Calculations on an As-on-O substitution in monoclinic hafnium oxide in P21/c, no. 14 (on the O site with 4 Hf neighbours at a mean 2.20 Å, net spin 0 μB at charge +3 and 1 μB at charge +2, in a metastable form at charge +2) with HISS (remark: it has rearranged away from the named sites; one charge is never the lowest (negative U); the host also self-traps holes; such values missed their lab check) yield a vertical emission energy if radiative (hole capture at charge +2) of 2.29 eV and a vertical photoionization energy (hole release from charge +3) of 6.08 eV.